Computed values

Ga<sub>3</sub>La<sub>2</sub>Sr in P4/mmm by r²SCAN => volume 28 Å3/atom
Al<sub>7</sub>P<sub>4</sub>Sb<sub>3</sub> in R3m, fixed Ga<sub>7</sub>P<sub>4</sub>Sb<sub>3</sub> cell by PBEsol (remark: doubtful: the gap is so narrow that the bands may be crossed or inverted) => theoretical smallest valence-to-conduction band gap at the same k-point 0.425 eV